Calculated properties

1. orthorhombic LuSeI (Pmmn): r2SCAN+rVV10 main component V<sub>zz</sub> of the EFG tensor at I -15.5 ×10²¹ V/m², I-site field-gradient asymmetry parameter 0.14, I quadrupolar coupling constant C<sub>Q</sub> (absolute value) 259 MHz, highest I NQR frequency 77.3 MHz
2. orthorhombic MnCa<sub>3</sub>P<sub>3</sub> (Imm2): DFT (r2SCAN) formation energy per atom -1.12 eV/atom